Calculated properties

Formula & Symmetry & System & Theory & Magnetization M [μB per atom] \\
\hline
Ca2MnSe3 & Cmcm & collinear AFM, moments changing sign from one (001) plane to the next & HSE06 & 0.00 \\